formula	symmetry	system	method	remark	result
Bi2GeO5	Cmc21	+2% biaxial strain in the (001) plane	PBEsol	without LO-TO splitting	highest phonon wavenumber at q = 0 (without LO–TO splitting) 795 1/cm
Ga6NPSb4	C222	-	LDA	-	mean density of states in a window of roughly ±0.4 eV centred on EF 0.194 states/eV per atom; alloy formation enthalpy from the I-4m2 parent compounds Ga3NSb2 and Ga3PSb2 -18.82 meV/atom